Computed values

[r2SCAN+U] YFeInO₄ (Cm, No. 8): net spin moment = 0.00 μB per atom
[DFT (r2SCAN)] NbAuSn2 (Pmma): net spin moment = 0.00 μB per atom
[DFT (r2SCAN)] Y5Cu6 (Cmmm): net spin moment = 0.00 μB per atom
[DFT (r2SCAN)] BaIn2Pb2Sb2 (R-3m): net spin moment = 0.00 μB per atom